Simulation summary

At the r2SCAN meta-GGA level, FePtNi6 (P-6m2) shows a calculated energy gap of 0.0 eV.
According to HSE06 hybrid DFT, the (100) Zn2GaNO2 surface (Cmc2_1) (14.4 Å film) has a calculated energy gap of 2.8 eV.
According to HSE12, the (100) CaPt2AlSi surface (P4/nmm) (16.5 Å film) has a calculated energy gap of 0.0 eV.
According to r2SCAN meta-GGA, the (100) ordered ZnSe0.4Te0.6 surface (Imm2) (4.2 Å film) has a calculated energy gap of 2.9 eV.
At the HSE06 hybrid DFT level, the (100) SrPdSi3 surface (I4mm) (4.3 Å film) shows a calculated energy gap of 0.0 eV.
According to HSE06 hybrid DFT, the (10-10) alumina surface (P6_3/mmc) (7.8 Å film) has a calculated energy gap of 4.5 eV. As measured, bulk Al2O3 (phase not stated) has a band gap of 8.7 eV.
According to HSE12s, Hf5Fe4Pd (P4/mmm) has a calculated energy gap of 0.0 eV.
According to evGW0@r²SCAN, Ag2InAsSe4 (Aem2) has a calculated energy gap of 1.9 eV.
At the DFT-LDA level, the (100) chromium phosphide surface (I4_1md) (10.5 Å film) shows a calculated energy gap of 0.0 eV.
According to PBEsol+DMFT, a (10-11) film of FeSn (about 8 Å thick, with Ge for the outermost Sn) has a calculated energy gap of 0.0 eV.
According to HSE06 hybrid DFT, zirconium germanate (P4/nbm) has a calculated energy gap of 5.4 eV.
According to revPBE0, ordered SnGe0.5Si1.5N4 (Cc) has a calculated energy gap of 4.2 eV.
According to HISS, the (001) IrSbAs surface (P2_1/c) (11.7 Å film) has a calculated energy gap of 0.0 eV. Measurements on bulk IrSbAs (phase not stated) find a band gap of 0.4 eV (ceramic, thermal gap, approximate, from data up to 800 K, resistivity vs temperature).
According to HISS, the (11-20) MgHf2C surface (R3m) (4.9 Å film) has a calculated energy gap of 0.0 eV.
According to HISS, the (100) LaCu2GaSn surface (P4/nmm) (10.9 Å film) has a calculated energy gap of 0.0 eV.
At the r2SCAN meta-GGA level, the (110) ScRhCuAl surface (F-43m) (13.1 Å film) shows a calculated energy gap of 0.0 eV.
At the HSE12s level, the (100) Cu5Ge surface (C2/m) (11.4 Å film) shows a calculated energy gap of 0.0 eV.
At the r²SCAN+SOC level, Zr3Ti2TaN6 (C2/m) shows a calculated energy gap of 0.0 eV.
At the r2SCAN meta-GGA level, the (001) YAl3O6 surface (C2/c) (10.2 Å film) shows a calculated energy gap of 4.4 eV.
At the HSE06 hybrid DFT level, Pb4O2SBr2 (C2/m) shows a calculated energy gap of 2.4 eV.
According to HSE06+D3, an isolated sheet of H3CdSI3 (P1) (4 layers) has a calculated energy gap of 2.1 eV.
According to r2SCAN meta-GGA, Zr3Fe2Cu (P4/mmm) has a calculated energy gap of 0.0 eV.
According to HSE12s, Al4GaSb3Se3 (Pmm2) has a calculated energy gap of 1.2 eV.
At the r2SCAN meta-GGA level, the (11-20) Co2NiCu3 surface (P3m1) (3.7 Å film) shows a calculated energy gap of 0.0 eV.